First-principles data

1. gaseous MoCl4(NEtMe), name: tetrachloro(ethylmethylamido)molybdenum: G0W0@ωB97X-D3(BJ)//ωB97X-D3(BJ) (remark: not checked against measurements) binding energy of occupied level 1 counted down from the HOMO, degenerate levels counted once 8.7 eV, binding energy of occupied level 2 counted down from the HOMO, degenerate levels counted once 10.1 eV, binding energy of occupied level 3 counted down from the HOMO, degenerate levels counted once 10.1 eV, binding energy of occupied level 4 counted down from the HOMO, degenerate levels counted once 10.4 eV, binding energy of occupied level 5 counted down from the HOMO, degenerate levels counted once 10.7 eV, binding energy of occupied level 6 counted down from the HOMO, degenerate levels counted once 10.8 eV
2. bare hexagonal La2O3(0001), C atom (bonded to 3 H and C; one of 2 alike) of intact adsorbed acetylacetone (enol), coverage 0.83 per nm²: HSE06 ΔSCF on r2SCAN+rVV10 geometries (remark: not checked against measurements; at best metastable, as a reacted form is lower; a little less sure, as it converged slowly) C 1s binding energy shift referenced to gas-phase 2,4-pentanedione (C bonded to 3 H and C), mean over 2 such atoms -1.58 eV
3. AlH2Cp adsorbed on Al-terminated Ni2Al3(10-11): optB88-vdW//rev-vdW-DF2 (remark: the same calculation in rev-vdW-DF2 missed its lab check on binding energies; an adsorbate's ring lies on the surface, and has nearly left its metal) adsorption Gibbs free energy ΔG_ads(T, p) at T = 200 °C and p = 10 Pa, harmonic approximation -0.86 eV, adsorption Gibbs free energy ΔG_ads(T, p) at T = 300 °C and p = 10 Pa, harmonic approximation -0.54 eV, adsorption Gibbs free energy ΔG_ads(T, p) at T = 400 °C and p = 10 Pa, harmonic approximation -0.22 eV
4. RhSi (space group Pnma, no. 62), S hopping between interstitial positions, on the way S takes a site of Si and pushes that atom out: r2SCAN+rVV10 on rescaled r2SCAN geometries (remark: not checked against measurements) Em (3D diffusion, without ZPE) 1.46 eV, 3D diffusion barrier with r2SCAN zero-point correction 1.42 eV
5. 2H-AlN, Mg(Al)-Hf(Al) complex, charge -1, spin 1/2, about Cs symmetry: HSE06 sum of Al atomic spin populations 0.37 electrons, sum of Hf atomic spin populations 0.32 electrons, sum of Mg atomic spin populations 0.00 electrons, sum of N atomic spin populations 0.32 electrons
6. hydroxylated α-Al2O3(0001), with 15.3 bridging OH per nm², band of the Al-O stretch of OH bonded to two Al (mixed with the Al-O stretch of OH bonded to two Al and Ti; the lower in wavenumber of 2 such; one mode per cell) at the reacting site after the step O-SiMe3* + TiCl4 → O-TiCl3* + SiMe3Cl (earlier: SiMe3(NMe2) binds at O-H and loses NMe2 as HNMe2), 1.4 nm² cell: rev-vdW-DF2 (remark: not checked against measurements; the product may have lower forms; less sure, as it couples to atoms that were held) out-of-plane IR intensity per cell 8.5 km/mol
7. O-enriched TiN(001)/monoclinic ZrO2(010)/TiN(001) heterostructure (O excess of 5.5 nm⁻²), O atom (bonded to 2 Zr at 1.99 to 2.18 Å and 1 La at 2.19 Å; bonded to the added La; 2.6 Å into the monoclinic ZrO2(010) from the electrode's outer plane) at La on Ti's site (0.6 Å outside the electrode's outer plane) in a stack: r2SCAN (remark: one small model of the interface) Bader partial charge q of oxygen (ground state) -1.27 e, electron accumulation on the atom upon its core ionization, counted over bands within approx. 1 eV of the Fermi level 0.00
8. amorphous indium-gallium oxide (1:5 In:Ga), Ga atom (with a share of the trapped electrons; neighbours O at 1.96, 2.00 and 2.15 Å; nearest metal In at 2.96 Å; 3.25 Å from the defect) at an O vacancy holding one H (charge -1; as H on metal; the missing O was bonded to 3 Ga; nearest metals Ga at 2.0 Å, Ga at 2.2 Å, Ga at 2.2 Å, Ga at 3.4 Å and In at 3.5 Å): r2SCAN (remark: not checked against measurements; a learned potential made the glass; it may ionize in a larger cell; metals trap two of the electrons, and in HSE06 such forms are almost never as stable as charge +1; without the cell's charged background, about 0.2 eV higher per unit of positive charge; with the core hole its sign may differ) Ga 1s binding energy shift in the initial-state approximation, relative to the Ga mean in the pristine film -0.16 eV, initial-state Ga 1s core-level binding energy shift relative to the same atom in the defect-free structure -1.01 eV
9. otherwise H-terminated Si(110), band of the Ge-Si stretch of SiH bonded to two Cl and Ge (one mode per cell) at the reacting site after the step SiHCl3(g) → SiHCl2* + Cl* (at two bonded surface atoms (bare Ge and bare Ge)), 1.3 nm² cell: rev-vdW-DF2 (remark: the product may have lower forms) vibrational frequency in the harmonic approximation 316 cm-1
10. the aqueous cleavage of the Si-O bond of SiF3-OSiH3 (a cluster model of SiO2) by water (helped by H2PO4⁻), 3 further explicit waters, etchant at 1 mol/L, associative path: r2SCAN-D4/SMD//B3LYP-D4 (remark: this method missed its lab check; another of the molecules may react from a side branch more easily) overall free-energy barrier ΔG‡ (25 °C, largest climb from the reactants or any earlier minimum) 45.6 kJ/mol, log10 of the pseudo-first-order Eyring rate constant per bond in s⁻¹ at 25 °C and 1 mol/L etchant 4.8
11. MgO (space group Fm-3m, no. 225), H(i)-Al(Mg) complex, charge +1, spin 1/2, about Cs symmetry, nucleus: Mg with 1 H at 1.87 Å and 6 O at 2.07 to 2.20 Å, 1.87 Å from the atom with the most spin, mean of 2 alike: r2SCAN on HSE06 geometries (remark: this charge is never the stable one) magnesium-25 quadrupole coupling constant eQV_zz/h -1.92 MHz, N↑ − N↓ in the atom's Voronoi cell -0.001 electrons
12. loss of a C atom from CH3C(O)2CHC(C)O* to the Ir(100) surface, leaving CH3C(O)2CHCO* + C*: optB88-vdW//rev-vdW-DF2 (remark: the same calculation in rev-vdW-DF2 missed its lab check) activation energy from the adsorbed reactant 1.03 eV
13. Si–N bond cleavage in SiF3-NHSiH3 (silicon nitride cluster model) via acid hydrolysis with aqueous H3O⁺, no further explicit waters, etchant at 1 mol/L, associative path: ωB97M-V/C-PCM//B3LYP-D4 (remark: this method missed its lab check; with so few waters the barrier may be far off; ωB97M-V's Si-N barriers are far below those from measured etch rates) overall free-energy barrier ΔG‡ (25 °C, largest climb from the reactants or any earlier minimum) 94.7 kJ/mol, log10 of the pseudo-first-order Eyring rate constant per bond in s⁻¹ at 25 °C and 1 mol/L etchant -3.8
14. unsaturated bond on a C atom bonded to three Si atoms, close to the interface of SiO2 on the polar faces of 4H-SiC, model 4, 0.7 Å into the 4H-SiC from interface 2, the C face, (000-1), of 4H-SiC against SiO2, total charge 0, reaction: C• + H2 → C-H + H: r2SCAN+rVV10 + transition-state theory with a kT/h prefactor (remark: one path at one site in one model; the same calculation in HSE06 missed its lab check) log10 of the zero-point-energy-corrected forward reaction frequency in Hz (s⁻¹) at 125 °C 9.1, log10 of the zero-point-energy-corrected forward reaction frequency in Hz (s⁻¹) at 400 °C 10.9, base-10 logarithm of the reverse rate constant (s⁻¹) including zero-point energy at 125 °C 10.7, base-10 logarithm of the reverse rate constant (s⁻¹) including zero-point energy at 400 °C 11.8
15. β-Si3N4, Ti(Si)-P(Si) complex, in its lowest form at each charge: r2SCAN (remark: the supercell may bias an open shell's anisotropy; not checked against measurements) lowest principal value of the force dipole tensor at defect charge q = -2, Fermi level at the top of the valence band (positive when it dilates the crystal) 12.8 eV, elastic dipole tensor, middle principal component, q = -2, EF at VBM, positive if the defect expands the lattice 13.7 eV, largest principal elastic dipole component, q = -2, Fermi level referenced to and set at the VBM (positive sign for lattice dilation) 27.5 eV
16. amorphous In-Zn oxide (In:Zn = 1:2), O atom (of a hydroxyl; neighbours In at 2.17 Å (which has 5 O), In at 2.33 Å (6 O), In at 2.34 Å (5 O); H at 0.970 Å; 0.97 Å from the defect) at interstitial H (charge +1; as a hydroxyl; nearest metals In at 2.5 Å, In at 2.5 Å, In at 2.6 Å, In at 2.7 Å and In at 3.5 Å), 1 eV broadening, energy scale calibrated to ZnO's measured peak: LAK with a full core hole on r2SCAN geometries (remark: not checked against measurements; a learned potential made the glass; includes a lasting rearrangement of the glass) oxygen K-edge photoabsorption cross section at peak 1 of 2 1.26 Mb, O K-edge XANES peak height (absolute cross section, 2nd of 2 peaks) 0.76 Mb
17. MoS2, Mo knock-on, 2H polytype, bonded to 6 S, 150-atom cell at 0 K, at r2SCAN+rVV10's lattice, kicked along [-1 0.73 0.27 -0.02], 55° from pointing at a bonded neighbour, on a line that passes 0.8 Å from the Mo atom 3.1 Å ahead: r2SCAN molecular dynamics peak displacement of the struck atom (6.91 eV recoil) 0.87 Å, peak displacement of the struck atom (11.9 eV recoil) 1.60 Å, peak displacement of the struck atom (14.3 eV recoil) 1.72 Å, peak displacement of the struck atom (17.2 eV recoil) 1.83 Å, peak displacement of the struck atom (20.6 eV recoil) 1.95 Å, peak displacement of the struck atom (24.8 eV recoil) 2.10 Å
18. first-order saddle point on the gas-phase protolysis pathway from WBr3Cl2 + HCl to WBr2Cl3 + HBr, doublet path: ωB97X-D3(BJ) forming H–Br bond length 1.64 Å, MBO of the forming H–Br bond 0.54
19. the aqueous cleavage of the Si-N bond of SiF3-N(SiH3)2 (a cluster model of silicon nitride) by OH⁻, 6 further explicit waters, etchant at 1 mol/L, associative path: PBE0-D3(BJ)/SMD//B3LYP-D4 (remark: this method missed its lab check; in ωB97M-V/SMD it lies below a neighboring minimum, so is no barrier from that side) ΔG of TS2 vs. separated reactants (Si–O formation, 25 °C) -24.7 kJ/mol, ΔG‡ of TS4 (Si–N bond scission) measured from the separated reactants at 25 °C -48.5 kJ/mol
20. single F atom inserted into amorphous WN, mean over cells, without zero-point energy: RPBE on rescaled r2SCAN geometries (remark: not checked against measurements; a cell of the glass isn't fully settled; the settled glass's own saddles weren't calculated, which makes the barrier unsure; for H in metallic glasses such barriers are mostly above the measured ones; a learned potential made the glass) activation energy Qp for permeation from gaseous F2 on a per-atom basis 0.46 eV
21. amorphous In-Ga-Zn oxide (In:Ga:Zn = 2:1:3), O atom (bonded to 1 Ga and 3 Zn at 1.87 to 2.10 Å), defect-free, quenched sample 3: r2SCAN (remark: such values missed their lab check; a learned potential made the glass) ¹⁷O QCC (C_Q) -2.70 MHz, asymmetry ηQ of the quadrupole coupling tensor 0.55
22. ZrO2(-111) (monoclinic, clean surface), C atom (bonded to H and 2 C; one of 4 alike) of intact adsorbed benzotriazole, coverage 0.75 per nm²: r2SCAN on r2SCAN+rVV10 geometries ground-state partial charge on C from Bader analysis -0.04 e, Bader charge of C with the core hole (hole charge included) -1.21 e, increase in the adsorbate's Bader electron population with the core hole (an overestimate of the charge transfer) 0.14, initial-state C 1s CLS range over like atoms (max − min) 0.27 eV
23. HF-mediated Si–N bond cleavage in the Si(NH2)2(OH)-NHSiH3 cluster model of SiN_x in water, 2 further explicit waters, etchant at 1 mol/L, associative path: LC-ωPBE-D3(BJ)/SMD//B3LYP-D4 (remark: this method missed its lab check; in ωB97M-V/SMD it lies below a neighboring minimum, so is no barrier from that side) ΔG of TS2 vs. separated reactants (H transfer, 25 °C) -9.4 kJ/mol, Gibbs free energy of TS3 (H transfer) relative to the separated reactants at 25 °C -14.1 kJ/mol, ΔG (separated reactants → TS5, H transfer, T = 25 °C) -22.5 kJ/mol
24. gaseous Ta2(C3H9NSi)2(NMe2)6 (C3H9NSi has SMILES C[Si](C)(C)[N-2]), from the crystal with space group P-1, 6 formula units per primitive cell: rev-vdW-DF2 dipole moment magnitude 0.99 D, average Ta-N bond distance 2.041 Å, mean ligand-bridged Ta–Ta distance 3.164 Å
25. SiGe (F-43m) with 6.25% of the Si atoms replaced by Zn (1.5×10²¹ cm⁻³), ordered alloy, periodic array of neutral dopants, at the undoped r2SCAN lattice, no spin-orbit coupling: HSE06 on r2SCAN geometries (remark: this method missed its lab check) computed shift in band-gap energy when the undoped host is given as many holes, balanced by a uniform negative background charge 0.004 eV, m*h,opt of the undoped host at matched carrier density with jellium compensation 0.387 mₑ, unscreened plasma frequency ħω_p (undoped host, same hole density, compensating jellium) 3.23 eV
26. gaseous Al(NH3), name: amminealuminium: binary-encounter-Bethe (BEB) theory on G0W0 levels//ωB97X-D3(BJ) (remark: not checked against measurements; a structure keeps a stray imaginary mode) total electron impact ionisation cross-section at 8 eV 2.11 Å², total electron impact ionisation cross-section at 10 eV 3.47 Å², total electron impact ionisation cross-section at 12 eV 4.63 Å², total electron impact ionisation cross-section at 15 eV 5.87 Å², total electron impact ionisation cross-section at 20 eV 7.28 Å², total electron impact ionisation cross-section at 30 eV 8.66 Å²
27. H-occupied O vacancy in amorphous Sn-Zn oxide with Sn:Zn = 1:1, Fermi level at the conduction band minimum, against ½O2 and ½H2: HSE06 (relaxed in HSE06) (remark: a learned potential made the glass; not checked against measurements) site-to-site standard deviation of the formation energy in charge state +1 0.53 eV
28. amorphous In-Ga-Zn oxide (In:Ga:Zn = 1:3:6), Zn atom (bonded to 4 O; 3.08 Å from the defect) at an O vacancy with one H 2.3 Å away (charge -1; as H on metal; the missing O was bonded to 1 Ga and 3 Zn; the metals nearest to the vacant site are Ga at 1.5 Å, Zn at 1.7 Å, Zn at 1.7 Å, Zn at 2.6 Å and In at 3.4 Å): r2SCAN (remark: not checked against measurements; a learned potential made the glass; metals trap two of the electrons, and in HSE06 such forms are almost never as stable as charge +1; without the cell's charged background, about 0.2 eV higher per unit of positive charge; with the core hole its sign may differ) Zn 1s binding energy shift in the initial-state approximation, relative to the Zn mean in the pristine film -0.09 eV, initial-state Zn 1s core-level binding energy shift relative to the same atom in the defect-free structure 0.00 eV
29. Zr–O bond cleavage in Zr(OH)3-OZr(OH)3 (a cluster model of ZrO2) by OH⁻ in aqueous solution, 1 further explicit water, etchant at 1 mol/L, hydrolysis: r2SCAN-D4/SMD//B3LYP-D4 (remark: this method missed its lab check; the metal has fewer neighbors than in many solids, so may react far more easily than its film; the metal may hold too few waters; with so few waters the barrier may be far off; ωB97M-V's barriers on metals are below measured ones; forms with a further bridge, which can be much lower, were left out) overall free-energy barrier ΔG‡ (25 °C, largest climb from the reactants or any earlier minimum) 52.1 kJ/mol, log10 of the pseudo-first-order Eyring rate constant per bond in s⁻¹ at 25 °C and 1 mol/L etchant 3.7
30. gas-phase protolysis Ru(Me-amd)2(CO)2 + CH3OH → Ru(Me-amd)(CH3O)(CO)2 + HMe-amd, HMe-amd: N,N'-dimethylacetamidine, Me-amd: N,N'-dimethylacetamidinate: transition-state theory with Eckart tunneling on ωB97M-V//ωB97X-D3(BJ) (remark: this method missed its lab check on rates) high-pressure-limit log₁₀(reaction efficiency per collision) at 100 °C -14.5, high-pressure-limit log₁₀(reaction efficiency per collision) at 200 °C -11.0, high-pressure-limit log₁₀(reaction efficiency per collision) at 300 °C -9.1, high-pressure-limit log₁₀(reaction efficiency per collision) at 400 °C -8.5
31. restructured C54 TiSi2(001) with 3.8 F nm⁻² adsorbed on the initially bare surface, 1.57 nm² cell: r2SCAN+rVV10 (remark: a rebuilt layer, which a real surface needn't reach; from a provisional projection) mean ICOHP before surface modification of the Ti–Si and Ti–Ti backbonds that stay unbroken (surface Ti that binds 1 of the added F atoms) -1.87 eV, ICOHP averaged over the intact back bonds from surface Ti carrying 1 added F to its Si and Ti neighbors, after modification -1.43 eV
32. clean Ru(0001), ordered monolayer of the phosphonic acid C18H39O3P (R-PO(OH)2 → RPO3* + H2, R = octadecyl), 4.54 molecules per nm², 2 per cell: rev-vdW-DF2 (remark: this kind of calculation missed its lab check; such changes were mostly too negative) work function shift ΔΦ on coating -1.23 eV